Computed values

compound  symmetry  system  theory  density of states within about 0.2 eV of the Fermi energy [states/eV per atom]  E_strained − E_unstrained [meV per atom]  uniaxial tensile stress (negative in compression) [GPa]
AgPtCa6  Amm2  uniaxially strained by +1.5% along [010]  DFT-HSE06  0.600  0.481  0.342